When the etch step (*O)3Si(OH) + HF(g) → (*O)2SiF(OH) + *OH (HF breaking the Si-O back bond, with a neighbouring group of the surface as the proton's relay) on non-crystalline SiO<sub>2</sub> with free OH at an areal density of 1.4 nm⁻² (surface Si with pre-reaction bonds to O of 1.62, 1.63, 1.65 and 1.66 Å, of which the 1.63 Å one breaks, lateral cell area 1.45 nm²) is calculated with r2SCAN+rVV10 (remark: one patch of a glass that a learned potential made; one site of one small amorphous model; other bonds change too; the surface is metastable, as it has a lower form), the length of the new Si-F bond in the product is 1.59 Å, the length of the new O-H bond in the product (shorter of two) is 0.96 Å and the length of the new O-H bond in the product (longer of two) is 0.96 Å. We ran r2SCAN+rVV10 on the etch step (*Si)2(*SiF)SiF + HF(g) → (*Si)(*SiF)SiF2 + *SiH (HF breaking the Si-Si back bond; doped with P; P in place of a subsurface Si, two bonds from the site) on (2×1)-reconstructed Si(100) surface with each dimer atom capped by a single F (in-plane cell area of 1.18 nm²) (remark: a state is metallic, and so sensitive to the k-mesh; for very heavy doping, and the dopant's effect is uncertain by about 0.1 eV) and found that its length of the new Si-F bond in the product is 1.59 Å and its length of the new Si-H bond in the product is 1.49 Å.